DFT results

| formula | symmetry | system | method | remark | result |
|---|---|---|---|---|---|
| ZnPr<sub>2</sub>BaO<sub>5</sub> | I4/mcm, #140 | (101) surface plane, top layer half a plane of O, then Pr, from the bulk band edges | HSE06 | 4f levels left out | electron affinity χ 1.63 eV |
| NbRu | P4/mmm | (110) surface, ending in NbRu over NbRu | r²SCAN | - | azimuthally averaged tensile surface stress 2.9 N/m |
| alpha-quartz GeO2 | P3121 | F on O's site next to interstitial H | HSE06 | - | E<sub>b</sub> (F<sub>O</sub> (q = +1) + H<sub>i</sub> (q = +1) ⇌ (F<sub>O</sub>–H<sub>i</sub>) (q = +2), energy released on pairing) -0.39 eV; E<sub>b</sub> (F<sub>O</sub> (q = -1) + H<sub>i</sub> (q = +1) ⇌ (F<sub>O</sub>–H<sub>i</sub>) (q = 0), energy released on pairing) 1.21 eV |
| NbY<sub>3</sub>O<sub>7</sub> | P-1, #2 | (102) surface plane, top layer O, then O and O, from the bulk band edges | r²SCAN | - | ionization potential 6.74 eV |
| tetragonal TiBaO<sub>3</sub> | - | (100) surface plane, top layer half a plane of TiO<sub>2</sub>, then BaO, from the bulk band edges | r²SCAN | - | ionization potential 5.88 eV |
| Na<sub>2</sub>VO<sub>8</sub>P<sub>2</sub> | P2<sub>1</sub>/c, #14 | (100) surface plane, top layer O (out of NaO), then Na (out of NaO) and OP | r²SCAN+U | - | calculated surface bandgap E<sub>g</sub> 2.35 eV |
| Ca7Ni4Sn13 | P4/m | (100) surface, ending in half a plane of Ca over Sn | r²SCAN | - | surface energy γ 0.82 J m-2 |
| CdMg<sub>2</sub>Se<sub>3</sub> | Cc, #9 | Se-site N, 4a position with (x, y, z) = (0.37, 0.26, 0.63) | r²SCAN+rVV10 with HSE06 band edges | - | zero-phonon transition energy for electron capture by the q = 0 defect 2.14 eV; relaxation energy for electron capture in charge state 0 0.48 eV; mean phonon energy E<sub>ph</sub> for capture of an electron by the 0 charge state 36 meV; lower limit of the Huang-Rhys parameter for electron capture at q = 0 13.4; configuration-coordinate crossing-point barrier for electron capture by the 0 charge state 1.43 eV; E<sub>em</sub> (radiative e⁻ capture, initial charge 0) 1.66 eV |